Simulation summary

r2SCAN gives Ba5O4Te (space group Cmmm) a net moment of 0.00 μB per atom. r2SCAN gives La2ZnRhO6 (space group P21/c) a density of 7.23 g/cm³, an energy above competing phases of -10 meV/atom and a cohesive energy of 5.69 eV/atom. r2SCAN+rVV10 predicts that the (20-21) surface of TlBi2 (space group P6/mmm) has a work function of 3.81 eV. r2SCAN gives a (10-1)-oriented CaMgHf2N4 surface (space group P2/c) a surface energy of 1.26 J/m². r2SCAN+rVV10 gives a (30-1)-oriented RhAs11S12Br12 surface (space group P1) a surface energy of 0.22 J/m². the study of a molecule's splitting in DFT (r2SCAN, on a path from the gas that only a learned potential relaxed) predicts that the (01-14) surface of La5Pt2Bi3Sb2 (space group P-3m1) (remark: on (01−14)) has a barrier to splitting gaseous H2 in r2SCAN of 0 eV. r2SCAN+rVV10 gives Na2InGaGe4N8 (space group P1) a bulk modulus of 157 GPa. r2SCAN+rVV10 predicts that zinc tin diarsenide (ZnSnAs2) (space group P-4m2) has a bulk modulus of 66 GPa. r2SCAN predicts that a (110)-oriented LaNiSi surface (space group P213) (spin polarisation off) has a work function of 2.62 eV. HSE06 predicts that Ag3SbS4 (space group Pmn21) has an energy of formation of -0.20 eV per atom. r2SCAN gives KMg2RhSb3O11(OH) (space group P-1) a density of 5.09 g/cm³, an energy above competing phases of 18 meV/atom and a cohesive energy of 4.50 eV/atom. r2SCAN gives Ni12Zn9Sn2Ge (space group Pmm2) a volume of 12.3 Å³ per atom. PBEsol gives Sc3SnB5 (space group P-6m2) a volume of 12.0 Å³ per atom. r2SCAN predicts that BaTaReO7 (space group R-3) has a volume of 15.5 Å³ per atom. r2SCAN+rVV10 predicts that Ge3SeS2 (space group Pnma) has a volume of 21.9 Å³ per atom. r2SCAN gives InZr3N5 (space group Cmcm) a net moment of 0.00 μB per atom.